| Formula | Space group | System | Method | Remark | Result |
|---|---|---|---|---|---|
| freestanding HfO₂ membrane with (110) faces and 8 cation layers, derived from the polar oIII polymorph (Pca2_1) | - | polar axis along c, 3 HF adsorbed on each surface per 36 Å² cell | one-shot HSE06 on r2SCAN+rVV10 orbitals and geometries | this method missed its lab check; sensitive to the arrangement of H; the k-mesh can miss a band edge | ionisation potential from the bulk valence band maximum averaged over the two faces 8.65 eV |
| amorphous In-Zn oxide (In:Zn = 1:1) | - | O atom (bonded to 3 In; 3.80 Å from the defect) at an O vacancy holding two H (charge 0; as two H on metals; the missing O was bonded to 4 In; nearest metals In at 2.1 Å, In at 2.2 Å, In at 2.2 Å, In at 2.3 Å and Zn at 3.5 Å) | r²SCAN | such values missed their lab check; a learned potential made the glass | ¹⁷O quadrupole coupling constant (C_Q) 4.35 MHz; quadrupolar asymmetry 0.57 |
| amorphous Al2O3 with 7.2 OH per nm² | - | N atom (bonded to 2 C) of intact adsorbed 1,2,4-triazole, coverage 0.90 per nm² | r2SCAN+rVV10 | one small patch, and a learned potential made the glass; the surface is metastable, as it has a lower form | N-C bond length (min) 1.33 angstrom; longest N–C bond length 1.35 angstrom; vertical position with respect to the top non-H surface atom prior to adsorption 2.1 angstrom |
| diamond cubic silicon | Fd3̄m, #227 | C at an interstitial site paired with H at an interstitial site, spin-polarized, total moment 1 μB at charge state 0 and 0 μB at charge state -1 | DD-r2SCAN | such values missed their lab check | vertical excitation energy from the defect level to the CBM, initial charge state -1 0.30 eV; classical (Franck-Condon) emission energy for radiative hole capture at charge -1 0.85 eV |
| In-Ga-Zn oxide (amorphous, 1:3:6 metal atomic ratio) | - | O atom (neighbours Zn at 1.91 Å (which has 4 O), Zn at 1.96 Å (4 O), Zn at 1.97 Å (4 O), Zn at 2.09 Å (5 O)), pristine structure from quench run 4, 1 eV line broadening, absolute energy scale set by the measured peak of ZnO | r2SCAN with a full core hole | not checked against measurements; a learned potential made the glass | O K-edge XAS peak cross-section (1st of 2 peaks) 1.14 Mb; X-ray absorption cross-section σ at the 2nd of 2 O K-edge peaks 0.52 Mb |
| amorphous SiN:H network in which H makes up 20% of the atoms (Si₄₄N₆₂H₂₆ cell) | - | reaction Si-H + NH3 → Si-NH2 + H2 of one molecule with one Si-H bond, at one 1.48 Å bond picked as typical, with the attacked Si bonded to H at 1.48, N at 1.71, N at 1.75 and N at 1.75 Å, and the leaving H to 1 Si, with the molecule beside it, before it reacts | r2SCAN+rVV10 | the glass is a bond-switching model | net atomic charge on the attacked Si (Bader) 2.98 e; net Bader charge on the departing H -0.67 e; partial charge (Bader) on the molecule's N -1.31 e; Bader effective charge of the H atom that undergoes transfer 0.41 e |
| amorphous Si₂N₂O (1.7 NH₂/nm², 3.4 OH/nm², 3.4 NH/nm²) | - | reaction O-H* + BCl3 → O-BCl2* + HCl, A = 1.18 nm² per cell | r2SCAN+rVV10 | one patch of a glass that a learned potential made; the slab has a lower form | B–O separation at the saddle point for the bond that forms 1.35 angstrom; dTS(O–H) of the bond cleaved in the reaction 3.07 angstrom; dTS(B–Cl) of the bond cleaved in the reaction 2.61 angstrom; lower bound on ν_imag of the transition state 113 cm-1; ΔZPE‡ relative to the separated reactants 0.04 eV |
| amorphous SiO2 with 4.1 OH per nm² | - | band of the Si-O stretch of OH bonded to Si (mixed with the motion of the slab's own bonds; bend of OH bonded to Si; one mode per cell) at the reacting site after the step O-H* + O-SiCl3* → (O)2SiCl2* + HCl (earlier: SiCl4 binds at O-H and loses Cl as HCl), 1.5 nm² cell | rev-vdW-DF2 | such values missed their lab check in r2SCAN+rVV10; one small patch, and a learned potential made the glass; the product may have lower forms | harmonic frequency 999 cm-1 |
| parallel-stacked bilayer BN sliding from the Ab Bc to the Ab Ca configuration | - | biaxial strain ε = +4%, site order: bottom to top, uppercase = anion | LDA | not checked against measurements | Frenkel-Kontorova shear soliton energy 0.775 eV/nm; Frenkel-Kontorova tensile soliton energy 1.174 eV/nm; domain wall (DW) width (tensile type, Frenkel-Kontorova estimate) 9.02 nm |
| the reaction AlCl2I* → AlCl2* + I* on Al-terminated γ-TiAl(110) | - | - | r2SCAN+rVV10//rev-vdW-DF2 | this method puts whole depositions too far uphill; the slab's lower magnetic state isn't used | reaction energy for separately adsorbed reactants and products 0.06 eV |
| transition state in the aqueous oxidation of the Ge-H bond of GeH(GeH3)2-H (a cluster model of germanium) by HO2⁻ | - | 2 further explicit waters, etchant at 1 mol/L, one-step oxidation; at this point: Ge-O forms, H-O forms, Ge-H breaks and O-O breaks | B3LYP-D4/C-PCM | - | Ge–H_LG distance (LG: leaving group) 1.663 angstrom; magnitude of the imaginary vibrational frequency 753 cm-1; internuclear distance of the nascent Ge–O bond 2.836 angstrom; entering group–reaction centre–leaving group angle 14 deg |
| NH₂/NH-terminated a-Si₃N₄ after NH₂ → Cl exchange at 3.4 sites/nm² (rearranged structure) | - | surface area of 1.16 nm² per cell | RPBE//r2SCAN+rVV10 | a rebuilt layer, which a real surface needn't reach; one patch of a glass that a learned potential made | surface-modification-induced change in vacuum level relative to the electrostatic potential at the slab center 1.23 eV |
| the gas-phase ion-pair formation e⁻ + GaMe2(SiCl3) → GaMe2⁺ + SiCl3⁻ + e⁻ | - | - | B2GP-PLYP-D3(BJ)//ωB97X-D3(BJ) | not checked against measurements | minimum energy thermochemically required for the reaction at 0 K 6.17 eV |
| defect-free In-O bonding site near the interface of an a-SiO₂ film on a-InGaZnO₄ (model 2) | - | 0.4 Å into the amorphous SiO2 from interface 1, total charge 0, reaction: In-O + H2O → In-OH + H-O | RPBE | one path at one site in one model; the bonds that change differ from those named; an end point may not be fully relaxed; the path dips below its end; the start differs between HSE06 and r2SCAN; not checked against measurements | reaction energy 1.22 eV |
| an adatom of H on free-standing monolayer WS2 (2H) under 4% biaxial tension | - | - | rev-vdW-DF2 | a shallow level, mostly set by the cell's size; depends on the cell's size; the same atoms are lower as another defect; such values missed their lab check | trap level Et − Ev (+/0) 0.60 eV; trap depth Ec − Et (+/0) 0.41 eV; ε(+1/0) − E_vac -5.14 eV |
| bare Ir(111) | - | C atom (in C5H5Ru; bonded to H, 2 C and Ru; one of 5 alike) of the adsorbed product of the step RuCp2 → Ru(C5H5)* + C5H5*, coverage 0.98 per nm² | PBEsol ΔSCF on r2SCAN+rVV10 geometries | its lab check passed, but had no case like this; the product may have lower forms | C 1s binding energy (referenced to the Fermi level, calibrated to one measured line) 284.59 eV |